DFT results

* amorphous SiO2 slab bearing 4.1 OH per square nanometer of surface, band of the Si-O stretch of O bonded to Hf and Si (mixed with the Si-O stretch of OH bonded to Si; motion of the slab's own bonds; the higher in wavenumber of 2 such; one mode per cell) at the reacting site after the step O-H* + O-Hf(C5H5)(NMe2)2* → (O)2Hf(C5H5)(NMe2)* + HNMe2 (earlier: HfCp(NMe2)3 binds at O-H and loses NMe2 as HNMe2), 1.5 nm² cell: rev-vdW-DF2 (remark: such values missed their lab check in r2SCAN+rVV10; one small patch, and a learned potential made the glass; the product may have lower forms) harmonic vibrational frequency 987 cm-1